CuAu7 in C2/m, temperature: 800
functional: PET-MAD, by heating in classical dynamics
first structural phase transition temperature (change in average-structure symmetry, MD with a universal MLIP): 175 K

LaTa3WO12 in Pm, temperature: 1200
functional: PET-MAD, by heating in classical dynamics
first structural phase transition temperature (change in average-structure symmetry, MD with a universal MLIP): 338 K

RbCrCl3 in C2/c, temperature: 800
functional: PET-OMat, by heating in classical dynamics
first structural phase transition temperature (change in average-structure symmetry, MD with a universal MLIP): 375 K

LaEuScZrO6 in P21, temperature: 2400
functional: PET-OMat, by heating in classical dynamics
first structural phase transition temperature (change in average-structure symmetry, MD with a universal MLIP): 1275 K

BaLaScHfO6 in R3, temperature: 2400
functional: PET-MAD, by heating in classical dynamics
first structural phase transition temperature (change in average-structure symmetry, MD with a universal MLIP): 525 K

Ba3Al4O9 in C2, temperature: 1200
functional: PET-MAD, by heating in classical dynamics
first structural phase transition temperature (change in average-structure symmetry, MD with a universal MLIP): 262 K

CsRuO3 in P-6m2, temperature: 800
functional: PET-OMat, by heating in classical dynamics
first structural phase transition temperature (change in average-structure symmetry, MD with a universal MLIP): 175 K